Computed values

Calculations on monoclinic barium copper nitride BaCuN [#15] with DFT (r2SCAN) yield an imaginary part of the dielectric constant due to interband transitions at 0.5 eV of 2.2, an imaginary part of the dielectric constant due to interband transitions at 0.75 eV of 1.8, an imaginary part of the dielectric constant due to interband transitions at 1 eV of 2.4, an imaginary part of the dielectric constant due to interband transitions at 1.25 eV of 4.7, an imaginary part of the dielectric constant due to interband transitions at 1.5 eV of 5.3 and an imaginary part of the dielectric constant due to interband transitions at 2 eV of 6.9.

Calculations on hexagonal hafnium zirconium tin carbide HfZrSnC [#186] with DFT (r2SCAN) yield an imaginary part of the dielectric constant due to interband transitions at 0.5 eV of 21, an imaginary part of the dielectric constant due to interband transitions at 0.75 eV of 26, an imaginary part of the dielectric constant due to interband transitions at 1 eV of 23, an imaginary part of the dielectric constant due to interband transitions at 1.25 eV of 18, an imaginary part of the dielectric constant due to interband transitions at 1.5 eV of 17 and an imaginary part of the dielectric constant due to interband transitions at 2 eV of 16.

With DFT (r2SCAN), we obtain for orthorhombic barium palladium arsenide BaPd₄As₂ [#65] an imaginary part of the dielectric constant due to interband transitions at 3 eV of 9.2 and an imaginary part of the dielectric constant due to interband transitions at 5 eV of 5.4.

Calculations on monoclinic scandium indium germanide Sc₂InGe [#11] with DFT (r2SCAN) yield an imaginary part of the dielectric constant due to interband transitions at 3 eV of 12 and an imaginary part of the dielectric constant due to interband transitions at 5 eV of 12.

Calculations on rhombohedral intermetallic Ca₂IrAl [#160] with r2SCAN+rVV10 yield an imaginary part of the dielectric constant due to interband transitions at 0.5 eV of 58, an imaginary part of the dielectric constant due to interband transitions at 0.75 eV of 50, an imaginary part of the dielectric constant due to interband transitions at 1 eV of 16, an imaginary part of the dielectric constant due to interband transitions at 1.25 eV of 7.7, an imaginary part of the dielectric constant due to interband transitions at 1.5 eV of 4.7 and an imaginary part of the dielectric constant due to interband transitions at 2 eV of 9.5.

Calculations on cubic titanium cobalt aluminum carbide Ti₃CoAl₂C [#227] with DFT (r2SCAN) yield an imaginary part of the dielectric constant due to interband transitions at 3 eV of 14 and an imaginary part of the dielectric constant due to interband transitions at 5 eV of 8.5.

Calculations on Mg3TiTa3N8 [R-3m] with DFT (r2SCAN) yield an imaginary part of the dielectric constant due to interband transitions at 3 eV of 11 and an imaginary part of the dielectric constant due to interband transitions at 5 eV of 4.3.

Calculations on Cu4Ag3 [C2/m] with DFT (r2SCAN) yield an imaginary part of the dielectric constant due to interband transitions at 0.5 eV of 33, an imaginary part of the dielectric constant due to interband transitions at 0.75 eV of 13, an imaginary part of the dielectric constant due to interband transitions at 1 eV of 8.1, an imaginary part of the dielectric constant due to interband transitions at 1.25 eV of 3.9, an imaginary part of the dielectric constant due to interband transitions at 1.5 eV of 2.1 and an imaginary part of the dielectric constant due to interband transitions at 2 eV of 4.6.